First-principles data

Calculations on a Ge atom occupying an Y lattice site in cubic yttrium sesquioxide (charge +1, on the Y site with 6 O at 2.25 to 2.33 Å, atom: Y with 6 O at 2.21 to 2.54 Å, 4.0 Å from the defect) with HSE06 ΔSCF on r²SCAN geometries (remark: such values missed their lab check, which had only other elements) yield a core-level Y 3d binding-energy shift (relative to the same site in the perfect crystal) of 0.59 eV and a core-level Y 3d binding-energy shift (relative to the mean over Y's sites in the perfect crystal) of 0.56 eV.